Calculated properties

NiO in No. 166, Fe on the Ni site (Fe_Ni), 1 of 14 replaced by DFT-PBE (remark: doubtful) -> substitution energy -0.42 eV
scheelite-type HfGeO4, Nb on the Hf site (Nb_Hf), 1 of 4 replaced by PET-OMat-S (machine-learned potential) -> substitution energy 3.88 eV